First-principles data

amorphous GaZnO_x (Ga/Zn = 2/1), O atom (bonded to 2 Ga and 1 Zn; 2.68 Å from the defect) at an O vacancy (charge 0; the missing O was bonded to 3 Ga; nearest metals Ga at 1.6 Å, Ga at 1.7 Å, Zn at 3.4 Å, Zn at 3.4 Å and Ga at 3.5 Å) / DFT (r2SCAN) (remark: not checked against measurements; a learned potential made the glass; includes a lasting rearrangement of the glass; with the core hole its sign may differ) / initial-state O 1s binding energy relative to the average for oxygen in the defect-free film: 0.03 eV / change in the atom's initial-state O 1s binding energy on introducing the defect: 0.00 eV
amorphous In-Ga-Zn oxide (In:Ga:Zn = 2:3:1), O atom (bonded to 3 In and 1 Zn; 3.98 Å from the defect) at interstitial H (charge +1; as a hydroxyl; nearest metals Ga at 2.4 Å, In at 2.5 Å, Ga at 2.5 Å, Ga at 2.8 Å and Ga at 3.0 Å) / DFT (r2SCAN) (remark: not checked against measurements; a learned potential made the glass; includes a lasting rearrangement of the glass; without the cell's charged background, about 0.2 eV higher per unit of positive charge; with the core hole its sign may differ) / initial-state O 1s binding energy relative to the average for oxygen in the defect-free film: 0.00 eV / change in the atom's initial-state O 1s binding energy on introducing the defect: 0.00 eV
amorphous InGaO_x (In/Ga = 1/5), O atom (bonded to 2 In and 1 Ga; 3.61 Å from the defect) at interstitial H (charge +1; as a hydroxyl; nearest metals Ga at 2.3 Å, Ga at 2.5 Å, Ga at 2.6 Å, Ga at 3.0 Å and Ga at 3.2 Å) / DFT (r2SCAN) (remark: not checked against measurements; a learned potential made the glass; without the cell's charged background, about 0.2 eV higher per unit of positive charge; with the core hole its sign may differ) / initial-state O 1s binding energy relative to the average for oxygen in the defect-free film: -0.02 eV / change in the atom's initial-state O 1s binding energy on introducing the defect: 0.28 eV
amorphous InGaO_x (In/Ga = 1/2), O atom (neighbours Ga at 1.85 Å (which has 4 O), Ga at 1.93 Å (5 O), Ga at 1.93 Å (5 O); 3.09 Å from the defect) at an O vacancy (charge 0; the missing O was bonded to 3 Ga; nearest metals Ga at 1.6 Å, Ga at 1.7 Å, Ga at 2.3 Å, Ga at 2.9 Å and Ga at 3.1 Å) / DFT (r2SCAN) (remark: not checked against measurements; a learned potential made the glass; with the core hole its sign may differ) / initial-state O 1s binding energy relative to the average for oxygen in the defect-free film: 0.04 eV / change in the atom's initial-state O 1s binding energy on introducing the defect: 0.30 eV